{"formula": "Cu/Ir(111) (single adatom, B step, triangular microfacet)", "xc": "transition-state theory on PBEsol with r²SCAN+rVV10's prefactor", "remark": "the same calculation in r2SCAN+rVV10 missed its lab check on barriers; only a scale, as the barrier is under 3 kT", "on-terrace surface-diffusion hopping rate per path at 400 °C [s⁻¹]": 1.2e+11}
{"formula": "single Cu adatom at a close-packed step on Cu(100) with Co in every other edge site", "xc": "transition-state theory on RPBE with PBEsol's prefactor", "remark": "the same calculation in r2SCAN+rVV10 missed its lab check on barriers; the added element's arrangement is assumed", "on-terrace surface-diffusion hopping rate per path at 25 °C [s⁻¹]": 13000, "on-terrace surface-diffusion hopping rate per path at 100 °C [s⁻¹]": 670000, "on-terrace surface-diffusion hopping rate per path at 250 °C [s⁻¹]": 5.8e+07, "on-terrace surface-diffusion hopping rate per path at 400 °C [s⁻¹]": 6.8e+08}